Simulation summary

r2SCAN+rVV10 with HSE06 band edges + a hydrogenic model with r2SCAN's band mass predicts that the point defect Br_Se in rhombohedral Bi2Se3 (No. 166) (at the 6c position, 3 × Bi at ⟨d⟩ = 2.85 Å) (remark: spin-orbit coupling matters here, and is left out; this method missed its lab check) has a transition level above valence band (+1/0) of 0.81 eV and a transition level below conduction band (+1/0) of 0.00 eV.

G0W0 from r2SCAN + r2SCAN relaxation energies gives Ag on Ti's site in rhombohedral BaTiO3 (R3m) (remark: less sure for a partly filled d or f shell; the host's gap is unsure; not converged with the cell's size; not checked against measurements) a transition level above valence band (-2/-3) of 2.09 eV.

DD-RSH-CAM predicts that the point defect Ni_i in monoclinic WO3 (No. 14) (remark: a lower state may be missing; not converged with the cell's size; less sure for a partly filled d or f shell; a less sure level; this method missed its lab check) has a transition level above valence band (+2/0) of 2.99 eV and a transition level below conduction band (+2/0) of 0.87 eV.

r2SCAN with HSE06 band edges predicts that the point defect Pt_Sc in monoclinic ScAl7N8 (No. 8) (chemically ordered alloy) (remark: spin-orbit coupling matters here, and is left out; less sure for a partly filled d or f shell; the host's gap may be too narrow) has a transition level above valence band (-1/-2) of 3.85 eV and a transition level below conduction band (-1/-2) of 1.50 eV.

r2SCAN predicts that the (Ba_Hf–F_O) defect complex in monoclinic HfO2 (No. 14) (at the O site with 3 Hf neighbors (average distance 2.08 Å), spin moment 1 μB in the -2 charge state and 0 μB in the -3 charge state) (remark: it has rearranged away from the named sites; one charge is never the lowest (negative U); one charge would lose its carrier to a band; this method missed its lab check) has a transition level above valence band (-2/-3) of 4.70 eV and a transition level below conduction band (-2/-3) of -0.11 eV.

DD-r2SCAN gives C on O's site next to Ga on In's site in bixbyite In2O3 (Ia-3) (in its lowest form at each charge) (remark: not checked against measurements) a transition level above valence band (+3/+2) of 2.77 eV, a pressure coefficient of the transition level's height above the valence band (+3/+2) of -20 meV/GPa and a pressure coefficient of the transition level's depth below the conduction band (+3/+2) of 56 meV/GPa.

HISS gives the (S_Si–F_i) defect complex in diamond cubic Si (No. 227) (total magnetic moment 0 μB for q = +1 and 1 μB for q = 0) (remark: it has rearranged away from the named sites; this method missed its lab check) a transition level above valence band (+1/0) of 1.38 eV and a transition level below conduction band (+1/0) of 0.04 eV.

HSE06 gives Li on Al's site in InAl7N8 (Cm) (an ordered alloy, on the 2a site with 4 N neighbours at a mean 1.91 Å) (remark: a charge may not be stable; the host's gap may be too narrow) a transition level above valence band (+4/+3) of 0.12 eV, a transition level below conduction band (+4/+3) of 4.42 eV, a transition level above valence band (+3/+2) of 0.28 eV, a transition level below conduction band (+3/+2) of 4.26 eV, a transition level above valence band (+2/0) of 0.29 eV and a transition level below conduction band (+2/0) of 4.25 eV.

r2SCAN gives the (Sc_Zr–V_O) defect complex in m-ZrO2 (global-minimum configuration found for each charge state) (remark: its two charges lie on unlike sites or axes; not checked against measurements) a transition level above valence band (+1/0) of 3.21 eV, a pressure coefficient of the transition level's height above the valence band (+1/0) of 2 meV/GPa and a pressure coefficient of the transition level's depth below the conduction band (+1/0) of -1 meV/GPa.

r2SCAN+rVV10 predicts that Si on W's site beside a vacancy of Se in free-standing monolayer 2H-WSe2 (remark: such values missed their lab check) has a transition level above valence band (-1/-2) of 2.30 eV, a transition level below conduction band (-1/-2) of -0.60 eV and a transition level relative to the vacuum level (-1/-2) of -3.04 eV.

r2SCAN with HSE06 band edges predicts that the point defect Fe_i in rutile MgF2 (remark: a lower state may be missing; less sure for a partly filled d or f shell; the host's gap may be too narrow; the guest may have taken a host atom's site) has a transition level above valence band (+1/-1) of 8.06 eV and a transition level below conduction band (+1/-1) of 1.41 eV.

HSE06 predicts that the (As_Si–V_Si) defect complex in 4H-SiC (global-minimum configuration found for each charge state) (remark: the spin is unsure; not checked against measurements) has a transition level above valence band (-1/-2) of 2.35 eV, a pressure coefficient of the transition level's height above the valence band (-1/-2) of 6 meV/GPa and a pressure coefficient of the transition level's depth below the conduction band (-1/-2) of -4 meV/GPa.

HSE06 predicts that the (As_N–Zn_Ga) defect complex in wurtzite GaN (No. 186) (global-minimum configuration found for each charge state) (remark: the spin is unsure; not checked against measurements) has a transition level above valence band (+1/0) of 0.47 eV, a pressure coefficient of the transition level's height above the valence band (+1/0) of 3 meV/GPa and a pressure coefficient of the transition level's depth below the conduction band (+1/0) of 35 meV/GPa.

DD-RSH-CAM gives Fe on Mg's site in Mg3CdTe4 (P-43m) (an ordered alloy) (remark: spin-orbit coupling matters here, and is left out; less sure for a partly filled d or f shell; this method missed its lab check) a transition level above valence band (+1/0) of 0.29 eV and a transition level below conduction band (+1/0) of 3.07 eV.

r2SCAN predicts that a-InGaZnO4:O_i (at a site where it rests at charge 0 as a peroxide ion, with O bonded to Ga at 1.86 Å, Ga at 2.25 Å, and O bonded to Zn at 1.92 Å) (remark: a learned potential made the glass; not checked against measurements, and a related check on crystals missed; a single hole may be bound too weakly; one site in one model; includes a lasting rearrangement of the glass) has a transition level above valence band (-1/-2) of 0.38 eV.

r2SCAN+rVV10 with HSE06 band edges predicts that Co on Hf's site in 1T-HfS2 (P-3m1) (remark: less sure for a partly filled d or f shell; a lower state may be missing; this method missed its lab check) has a transition level above valence band (-1/-2) of 1.33 eV and a transition level below conduction band (-1/-2) of 0.52 eV.